Calculations on interstitial H near the a-SiO2/a-InGaZnO4 interface (site in a-SiO2 at 5.7 Å from interface no. 1, bound to 1 O in the +1 state and to 1 Si in the -1 state) with DFT (r2SCAN) (remark: one site in one model; one charge is only metastable; includes a wider rearrangement of the stack; its depth differs with its charge; the same calculation in HSE06 missed its lab check) yield a (+1/-1) charge transition level above the a-InGaZnO4 VBM of 2.54 eV.